Computed values

GaMg2BaGe (space group I4mm) was studied in r²SCAN, where its width of hyperbolic range equals 0.21 eV and its mean interband ε2 from 800 to 2500 nm equals 17.